Task: estimate the RPBE result for ZrTiV4Si12 in #3 (remark: doubtful: it includes the strain energy of another functional's geometry).
Answer: enthalpy of formation -0.43 eV per atom

Task: estimate the GFN1-xTB (tight binding) result for WTi4C5 in #166 ((0001) biaxial strain, ε = -0.75%).
Answer: strain energy 1.764 meV atom⁻¹ and half-trace of the in-plane stress tensor (compression negative) -3.808 GPa

Q: What does DFT-PBE give for Er6Co2Ga in #71?
A: The a-axis lattice constant is 9.148 Å, the cell length b is 9.429 Å and the unit-cell parameter c is 9.755 Å.

Task: estimate the DFT-PBE result for ordered Sn0.2Ge0.8Te in #8 ((001) biaxial strain, ε∥ = +2.4%, ε⊥ = 0).
Answer: calculated band gap Eg 0.57 eV

Q: What does DFT-PBEsol give for Zr3NbTi4Si8 in Pmm2?
A: The DOS near EF (about ±0.4 eV) is 0.579 states/eV per atom.

Task: estimate the PBE0@PBE result for h-BN in P63/mmc (+1.12% shear strain between [1-100] and [11-20]).
Answer: calculated band gap Eg 5.52 eV
As measured, unstrained BN (hexagonal, P63/mmc) has a band gap of 5.8 eV (direct).

Q: What does SevenNet-0 (machine-learned potential) give for Pt3Bi2Se2 in I213?
A: The cell volume per atom is 23.1 Å³/atom.

Task: estimate the DFT-PBEsol result for SrLaFe2O6 in #123 (+1% [001] uniaxial strain).
Answer: a-axis lattice constant 3.792 Å, unit-cell parameter c 7.697 Å, ρ_calc 6.514 g/cm3, mean NN distance 2.056 Å, shortest La nearest-neighbour distance 2.650 Å and longest La–neighbour distance in the first coordination sphere 2.681 Å

Task: estimate the hybrid DFT (HSE06) result for Ba4Ti2PtO10 in #64.
Answer: calculated band gap Eg 3.71 eV

Q: What does DFT-PBE give for Sr2ZnN2 in #139 ((001) biaxial strain, ε = +2%)?
A: The strain energy is 6.207 meV atom⁻¹ and the half-trace of the in-plane stress tensor (compression negative) is 2.444 GPa.

Q: What does PET-OMat-S (machine-learned potential) give for HfW2TiSi4 in #6 (remark: without LO-TO splitting)?
A: The highest Γ-point phonon frequency is 434 1/cm.

Q: What does GFN1-xTB (tight binding) give for wurtzite AlP in P63mc (-2% uniaxial strain along [1-100]) (remark: without LO-TO splitting)?
A: The highest Γ-point phonon frequency is 384 1/cm.

Q: What does DFT-PBEsol give for InAlO3 in R3c?
A: The average electron effective mass is 0.29 m_e.

Task: estimate the PET-OMat-S (machine-learned potential) result for Ba2ZrPbO6 in #225 ((001) biaxial strain, ε = -3%).
Answer: cell volume per atom 15.1 Å³/atom

Task: estimate the DFT (r2SCAN) result for ordered CdS0.5Se0.5 in #166.
Answer: ρ_calc 6.433 g/cm3, mean NN distance 2.772 Å, a-axis lattice constant 3.943 Å, unit-cell parameter c 19.32 Å and average distance from the Cd site to its 6 nearest neighbors 2.788 Å

Task: estimate the PBE+U result for Zn2Cr3FeO8 in #12.
Answer: cell volume per atom 10.9 Å³/atom

Q: What does DFT (r2SCAN) give for GeSiO4 in Fmmm (at 8 GPa)?
A: The cell volume per atom is 18.1 Å³/atom.

Q: What does EDIP (force field) give for 4H-SiC in #186 ((11-20) biaxial strain, ε = +2%)?
A: The strain energy is 12.46 meV atom⁻¹ and the half-trace of the in-plane stress tensor (compression negative) is 9.398 GPa.

Task: estimate the DFT (r2SCAN) result for ordered Sn0.2Ge0.4Si0.4 in #8 ((001) biaxial strain, ε∥ = +1.5%, ε⊥ = 0).
Answer: strain energy 5.431 meV atom⁻¹ and half-trace of the in-plane stress tensor (compression negative) 2.489 GPa

Q: What does DFT-PBEsol give for TaNi2 in I4/mmm (at 5 GPa) (remark: doubtful: differences from other cells or methods may come from unequal k-meshes, smearings or other settings; without LO-TO splitting)?
A: The highest Γ-point phonon frequency is 263 1/cm.

Task: estimate the hybrid DFT (HSE06) result for GaIn5N6 in #156 (+2.4% [0001] uniaxial strain).
Answer: calculated band gap Eg 0.74 eV

Q: What does DFT-PBEsol give for HfTi3C3N in #160 ((0001) biaxial strain, ε∥ = -1.5%, ε⊥ = 0)?
A: The DOS near EF (about ±0.2 eV) is 0.179 states/eV per atom, the strain energy is 10.16 meV atom⁻¹ and the half-trace of the in-plane stress tensor (compression negative) is -10.63 GPa.

Task: estimate the DFT-PBEsol result for InGaAlP3 in #8 (uniaxial [010] strain of +1%, laterally clamped).
Answer: harmonic mean of the directional hole effective masses 0.235 m_e, strain energy 0.904 meV atom⁻¹ and uniaxial normal stress (compression negative) 1.399 GPa

Q: What does DFT (LDA) give for a 2D slab of TiVP2S6 (isotropic in-plane strain of +0.8%)?
A: The DOS near EF (about ±0.2 eV) is 0.320 states/eV per atom, the electron spin polarization in an energy window around EF is -94.12 %, the maximum local spin moment is 1.399 μB, the strain energy is 0.923 meV atom⁻¹ and the mean in-plane 2D stress (positive = tensile) is 0.747 N/m.

Q: What does DFT-PBEsol give for ordered AlP0.25As0.75 in #8 (remark: doubtful)?
A: The average electron effective mass is 0.34 m_e.

Q: What does SCAN give for ZrSi2Ge3 in #119 (remark: doubtful: it includes the strain energy of another functional's geometry)?
A: The enthalpy of formation is 0.24 eV per atom.

Q: What does DFT-PBE give for zincblende Si0.5Ge0.5?
A: The G_VRH is 56.21 GPa, the modulus of elasticity (Hill average) is 134.6 GPa, the C11 is 130.7 GPa, the C12 is 45.76 GPa and the C44 is 67.79 GPa.

Task: estimate the DFT (r2SCAN) result for TiTaSi4 in #6.
Answer: DOS near EF (about ±0.4 eV) 0.373 states/eV per atom

Task: estimate the DFT-PBEsol result for MgCdSSe in #160 (+1.5% [11-20] uniaxial strain).
Answer: harmonic mean of the directional hole effective masses 0.389 m_e, strain energy 0.754 meV atom⁻¹ and uniaxial normal stress (compression negative) 0.680 GPa

Q: What does PBE0@PBE give for Ge2SiN4 in #11 ((010) biaxial strain, ε = -2.4%)?
A: The calculated band gap Eg is 5.01 eV.

Q: What does DFT-PBE give for InGaPAs in #160 ((0001) biaxial strain, ε = -2%) (remark: doubtful: the gap is so narrow that the bands may be inverted)?
A: The average electron effective mass is 0.02 m_e.

Q: What does PET-MAD-S 1.6+D3(BJ) (machine-learned potential) give for Li2NbBiO6 in #146 ((0001) biaxial strain, ε = -0.5%)?
A: The strain energy is 0.515 meV atom⁻¹ and the half-trace of the in-plane stress tensor (compression negative) is -1.399 GPa.